Calculations on defect complex V_O + 2 H near the heterointerface of an amorphous Al2O3 film on amorphous InGa3Zn2O8 (0.3 Å into the amorphous InGa3Zn2O8 from interface 1) with r²SCAN (remark: one site in one model; the passivant doesn't stay bonded at the defect; its depth differs with its charge; this method missed its lab check) yield a O-H bond length (charge state +4) of 0.971 Å, a harmonic O-H stretch wavenumber (charge state +4) of 3590 cm-1, an anharmonic O-H stretch wavenumber (charge state +4) of 3352 cm-1, a harmonic O-D stretch wavenumber (charge state +4) of 2613 cm-1 and an anharmonic O-D stretch wavenumber (charge state +4) of 2488 cm-1.
Calculations on chlorine segregated at the Mo(110)∥Si-terminated 3C-SiC(111) coincidence interface (one solute atom per 0.84 nm², matched at 6:5 surface cells, rotated by 19.5°, SiC strained by 2.3% and 0.2%) with RPBE (remark: the same calculation in r2SCAN missed its lab check; an idealized interface, with no sites tried inside the SiC) yield a Rice-Wang change in the work of separation per solute atom (negative if embrittling) (solute on the Mo fracture surface) of -3.89 eV.
With ωB97M-V/SMD//B3LYP-D4 with no outer waters, we obtain for the aqueous ligand substitution [CrOF4(H2O)] + HF → [CrF5(OH)] + H2O (remark: not checked against measurements, and ωB97M-V/SMD's mean absolute error on binding constants is 8.1 log units) a log10 of the equilibrium constant at 25 °C of -39.8 and a standard Gibbs energy of reaction at 25 °C of 227.3 kJ/mol.
Calculations on Al(CH3CH(CH2)CH3)I adsorbed on Al-terminated θ-CuAl2(001) with RPBE//rev-vdW-DF2 (remark: the same calculation in rev-vdW-DF2 missed its lab check) yield a formation energy (against Al(s), CH4(g), HI(g) and H2(g)) of 1.66 eV.
With LAK on r2SCAN geometries, we obtain for an In atom (bonded to 5 O at 2.07 to 2.24 Å) in InGaZnO4 (amorphous, quench rate = 3 K/ps) (defect-free, quenched sample 1) (remark: such values missed their lab check, which had only other elements; a learned potential made the glass) a quadrupole coupling C_Q of ¹¹⁵In of -144 MHz.
With HSE06, we obtain for a niobium substitutional on zinc in zinc(II) oxide (remark: this charge state isn't settled) a distance from the Nb atom to its nearest neighbour, O (charge +3) of 1.85 Å, a displacement of the Nb atom from the lattice site (charge +3) of 0.03 Å, a distance from the Nb atom to its nearest neighbour, O (charge +2) of 1.90 Å and a displacement of the Nb atom from the lattice site (charge +2) of 0.16 Å.
With ωB97M-V//r2SCAN+rVV10, we obtain for the reaction Al* + 3 F* + 3 SiCl4(g) → Al vacancy + AlCl3(g) + 3 SiFCl3(g) at a top Al atom (originally bonded to 3 O and 3 F) on fluorinated α-Al2O3(0001), θ(F) = 15.3 nm⁻² (1.37 nm² cell) (remark: r2SCAN+rVV10 missed its lab check on which materials etch) an overall reaction energy per atom removed of 3.76 eV.
With r2SCAN on HSE06 geometries, we obtain for a titanium vacancy defect in rutile titania (charge 0, spin 1, about C1 symmetry, nucleus: O with 3 Ti at 1.93 to 2.05 Å, 2.65 Å from the atom with the most spin) (remark: the state is in doubt; in a test radical the isotropic part was over 25% off the all-electron value) an isotropic ¹⁷O hyperfine coupling a of -3.24 MHz and an axial ¹⁷O hyperfine coupling b (A∥ = a + 2b) of -2.38 MHz.
With CCSD(T)//ωB97X-D3(BJ), we obtain for the gas-phase dissociative ionization e⁻ + Te(NHMe)2 → Te(NHMe)⁺ + NHMe + 2 e⁻ (remark: not checked against measurements; a ground state's spin is unsure) a thermochemical threshold energy at 0 K of 9.76 eV.
Calculations on the gas-phase pre-insertion complex of TaF5 and SiCl2 leading to Ta(SiCl2F)F4 (singlet) with ωB97M-V//ωB97X-D3(BJ) (remark: not checked against measurements) yield an enthalpy at 298 K relative to the separated reactants of -72.8 kJ/mol.
With r2SCAN-D4//ωB97X-D3(BJ), we obtain for the gas-phase dissociative electron attachment e⁻ + C5Me5 → C10H14 (SMILES C=C1C(C)=C(C)C(C)=C1C) + H⁻ (parent molecule: pentamethylcyclopentadienyl radical) (remark: not checked against measurements) a thermochemical threshold energy at 0 K of 1.64 eV.
With RPBE-D3//r2SCAN+rVV10, we obtain for aniline adsorbed on dried amorphous SiO2, with strained, exposed Si and 1.4 free OH per nm² (coverage 0.69 per nm², intact) (remark: the same calculation in r2SCAN+rVV10 missed its lab check; one small patch, and a learned potential made the glass; the surface is metastable, as it has a lower form) an adsorption energy (negative if bound) of -1.61 eV.
Calculations on an O atom (bonded to 2 In, 1 Ga and 1 Zn; 2.79 Å from the defect) at interstitial H (charge -1; as H on metal; nearest metals Ga at 1.6 Å, In at 2.5 Å, Zn at 3.3 Å, Zn at 3.3 Å and In at 3.3 Å) in a-InGaZnO (In:Ga:Zn = 2:2:1) with LAK on r2SCAN geometries (remark: such values missed their lab check; a learned potential made the glass; usually not the lowest form at this charge) yield a quadrupole coupling C_Q of ¹⁷O of 3.00 MHz.
Calculations on Hf0.5Zr0.5O2, polar orthorhombic phase (Pca21) ((101) film at +1% biaxial strain, one quasi-random Hf16Zr16O64 cell, single domain, axis 1 the long one and 3 along the polarization as counted from fluorite) with PBEsol (remark: not checked against measurements) yield a piezoelectric constant e33 of -1.40 C/m², a piezoelectric constant e31 of -1.76 C/m², a piezoelectric constant e32 of -1.53 C/m², a piezoelectric constant e15 of -0.26 C/m² and a piezoelectric constant e24 of 0.76 C/m².
Calculations on a C vacancy near the interface of SiO2 on 4H-SiC(11-20) (5.3 Å into the 4H-SiC from interface 2, at a site bonded to 4 Si) with HSE06 (remark: one site in one model; this method missed its lab check) yield an effective correlation energy U (charge +1) of 0.05 eV, an effective correlation energy U (charge 0) of 1.22 eV and an effective correlation energy U (charge -1) of -0.04 eV.
Calculations on La on Mo's site in 3R-MoS2 [R3m] with G₀W₀@r2SCAN + r2SCAN+rVV10 relaxation energies (remark: less sure for a partly filled d or f shell; a charge may not be stable; not converged with the cell's size; not checked against measurements) yield a transition level above valence band (-2/-3) of 1.23 eV.
Calculations on a vacancy of Ga next to a vacancy of P in zinc-blende GaP [F-43m] (charge +2, spin 1, about Cs symmetry, nucleus: Ga with 4 P at 2.35 to 2.37 Å, 4.43 Å from the atom with the most spin, mean of 2 alike) with DD-PBE0 on HSE06 geometries yield a net spin on the atom (in its Voronoi cell) of 0.006 electrons.
Calculations on the reaction AsH3(g) → AsH2* + H* (dissociative adsorption) at the two atoms of the upper terrace's last dimer (bare Si and bare Si) on clean stepped Si(001)-2×1 with rebonded SB steps (4.73 nm² cell) with RPBE//r2SCAN+rVV10 (remark: not checked against measurements; the steps were kept buckled, though a level form with spins is lower in some methods) yield an adsorption energy before reaction (negative if bound) of -0.36 eV and a reaction energy (from the separated reactants to the product) of -1.83 eV.
Calculations on the gas-phase electron-impact dissociative ionization Ir(CO) + e⁻ → Ir⁺ + CO + 2e⁻ with r2SCAN-D4//ωB97X-D3(BJ) (remark: not checked against measurements; a ground state's spin is unsure) yield a thermochemical threshold energy at 0 K of 11.98 eV.
With harmonic transition-state theory on RPBE//rev-vdW-DF2, we obtain for Mo(OH)Cl4* → MoCl4* + OH* on Si-terminated tetragonal MoSi2(112) (remark: no saddle was found on the path; further bonds break past the saddle) a log10 of the backward rate constant in s⁻¹ (300 °C, per site at unit coverages) of 7.9.
With DD-r2SCAN, we obtain for a gallium vacancy defect complexed with a germanium substitutional on gallium in gallium(III) nitride (in its lowest form at each charge) (remark: its two charges lie on unlike sites or axes; not checked against measurements) a transition level above valence band (0/-1) of 1.80 eV, a pressure coefficient of the transition level's height above the valence band (0/-1) of -1 meV/GPa and a pressure coefficient of the transition level's depth below the conduction band (0/-1) of 39 meV/GPa.
Calculations on CH3C(CH)CH3 on the (10-15) surface of ruthenium with rev-vdW-DF2 yield a shortest bond from adsorbate C to surface Ru of 2.04 Å, a shortest bond from adsorbate H to surface Ru of 1.96 Å, a C-H bond length within the adsorbate of 1.17 Å and a longest C-C bond length within the adsorbate of 1.51 Å.
With LAK on r2SCAN geometries, we obtain for an In atom (bonded to 6 O at 2.09 to 2.31 Å) in amorphous In2O3 (defect-free, quenched sample 3) (remark: such values missed their lab check, which had only other elements; a learned potential made the glass) a quadrupole coupling C_Q of ¹¹⁵In of 140 MHz.
Calculations on the reaction HfCl4 → HfCl3* + Cl* at a full inhibitor layer of acetylacetone (enol) (bound by Hacac → C5H7O2* + ½ H2; 3.4 per nm²) on clean TiN(100) (1.78 nm² cell) with optB88-vdW//r2SCAN+rVV10 (remark: not checked against measurements; from a constrained structure, not a true saddle) yield a transition-state energy (relative to the separated reactants) of 0.38 eV, an activation barrier (from the adsorbed state) of 0.89 eV and a shift of the transition-state energy by the inhibitor (inhibited less uninhibited surface, each at its best site) of 2.22 eV.
Calculations on a beryllium substitutional on zirconium in monoclinic zirconium dioxide [P21/c] (charge -2, atom: Zr with 7 O at 2.03 to 2.32 Å and 1 Be at 2.63 Å, 2.6 Å from the defect) with r2SCAN ΔSCF (remark: such values missed their lab check, which had only other elements) yield a core-level Zr 3d binding-energy shift (relative to the perfect crystal) of -0.32 eV, an initial-state part of the Zr 3d shift (relative to the perfect crystal) of -0.31 eV and a final-state (screening) part of the Zr 3d shift (relative to the perfect crystal) of -0.01 eV.
With RPBE//rev-vdW-DF2, we obtain for the transfer of one chlorine atom from adsorbed MoO(NH)Cl to the Mo/N-terminated β-Mo2N(001) surface to leave adsorbed MoO(NH) (remark: the program warned about an electronic state) an activation barrier from the adsorbed reactant of 0.39 eV.
With rev-vdW-DF2, we obtain for HN(CH3)2/IrSi(011), Si-terminated, axes b < a < c (remark: this method missed its lab check) an adsorption energy (negative if bound) of -1.71 eV and a formation energy (against CH4(g), NH3(g) and H2(g)) of 0.18 eV.
With ωB97X-D3(BJ), we obtain for gaseous CoF(OH)⁻ (triplet, anion of: fluoro(hydroxo)cobalt) a zero-point energy of 0.366 eV.
With r2SCAN+rVV10, we obtain for a cluster of 5 Ta atoms on a WSe2 monolayer (lowest flat-lying form) (remark: the flat form isn't level) a shortest Ta-Ta distance within the cluster of 2.39 Å, a shortest distance to a surface Se atom of 2.48 Å, a net Bader charge on the cluster of 1.57 e, a net Hirshfeld spin moment on the cluster of 0.8 μB and an adhesion energy against the free cluster frozen in this shape (positive if bound) of 4.53 eV.
With PBE0-D3(BJ), we obtain for the gas-phase reaction B(OiPr)3 → BH(OiPr)2 + Me2CO (remark: not checked against measurements) a reaction enthalpy at 298 K of 174.8 kJ/mol and a reaction entropy at 298 K and 1 bar of 206 J/(mol K).
Calculations on the reaction Si-C + H2O → Si-OH + H-C of one molecule with one Si-C bond in H-containing amorphous SiBCN (8 at.% H, simulated as Si28B24N54C8H10) (at one 1.93 Å bond picked for a low transition state, with the attacked Si bonded to 3 N and 1 C, and the leaving C to 2 B and 2 Si at angles of 95°, 112° and 129° to the bond) with PBE0-D3(BJ) on r2SCAN+rVV10 geometries (remark: not checked against measurements; the glass is a bond-switching model; this glass's gap and easiest reactions may be those of defects) yield an energy of the molecule beside the bond before it reacts (relative to the free gas and the empty glass) of -0.66 eV.
Calculations on the 10 O atoms (those within 4 Å of the defect) at an O vacancy (charge 0; the missing O was bonded to 2 In and 2 Zn; nearest metals Zn at 1.7 Å, In at 2.0 Å, In at 2.1 Å, Zn at 2.4 Å and In at 3.2 Å) in a-InGaZnO (In:Ga:Zn = 1:1:2) with r²SCAN (remark: not checked against measurements; a learned potential made the glass) yield a mean initial-state O 1s binding-energy shift (relative to the same atoms without the defect) of -0.08 eV.